With rev-vdW-DF2, we obtain for tetragonal CuO₂Sn [#129] a density of states N(E) averaged over approximately E_F ± 0.2 eV of 0.384 states/eV per atom.
Calculations on fcc elemental lithium (+3% biaxial strain in the (111) plane) with DFT (PBEsol) yield a density of states N(E) averaged over approximately E_F ± 0.2 eV of 0.496 states/eV per atom, a Fermi-surface average of v_F of 8.023 10⁵ m/s, a strain energy of 3.587 meV atom⁻¹ and an average of the two in-plane principal stresses (tension taken as positive) of 0.834 GPa.
With RPBE, we obtain for tetragonal HfO₄W [#123] (+3% biaxial strain in the (110) plane, other dimensions held) a density of states N(E) averaged over approximately E_F ± 0.2 eV of 0.950 states/eV per atom, a strain energy of 33.39 meV atom⁻¹ and an average of the two in-plane principal stresses (tension taken as positive) of 16.58 GPa.
With DFT (PBEsol), we obtain for tetragonal Al₂NiRu [#123] (-1% biaxial strain in the (110) plane) a density of states N(E) averaged over approximately E_F ± 0.2 eV of 0.346 states/eV per atom, a Fermi-surface average of v_F of 5.377 10⁵ m/s, a strain energy of 3.419 meV atom⁻¹ and an average of the two in-plane principal stresses (tension taken as positive) of -4.288 GPa.
With DFT (PBE), we obtain for HfTaSiGe [Pm] a density of states N(E) averaged over approximately E_F ± 0.2 eV of 0.498 states/eV per atom.
With r2SCAN meta-GGA, we obtain for hexagonal Mo₃N₄Ti [#187] a density of states N(E) averaged over approximately E_F ± 0.2 eV of 0.424 states/eV per atom.
Calculations on orthorhombic HfSi₂Zr [#47] (on the lattice of ZrTiSi2) with DFT (PBE) yield a density of states N(E) averaged over approximately E_F ± 0.2 eV of 0.386 states/eV per atom and a Fermi-surface average of v_F of 5.439 10⁵ m/s.
With MS2, we obtain for tetragonal CdS₂Sn [#123] (+3% uniaxial strain along [100]) a density of states N(E) averaged over approximately E_F ± 0.2 eV of 0.169 states/eV per atom and a Fermi-surface average of v_F of 6.563 10⁵ m/s.
Calculations on orthorhombic IrLa₂Sn₄ [#38] with DFT (PBE) yield a density of states N(E) averaged over approximately E_F ± 0.2 eV of 0.587 states/eV per atom.
Calculations on trigonal C₂Ge₂PbSi₃ [#156] with r2SCAN meta-GGA yield a density of states N(E) averaged over approximately E_F ± 0.2 eV of 0.167 states/eV per atom.
Calculations on NiAs-type iron monosulfide (on the lattice of FeSe) with DFT (PBEsol) yield a density of states N(E) averaged over approximately E_F ± 0.2 eV of 1.282 states/eV per atom, a spin polarization near the Fermi level of -42.38 % and a maximum local spin moment of 2.875 Bohr magnetons. Experimentally, unstrained FeS (NiAs type, P63/mmc) has an ordered moment of 4 μB (for Fe).
With DFT (PBEsol), we obtain for tetragonal Al₂CoNi [#123] a density of states N(E) averaged over approximately E_F ± 0.2 eV of 0.549 states/eV per atom and a Fermi-surface average of v_F of 3.898 10⁵ m/s.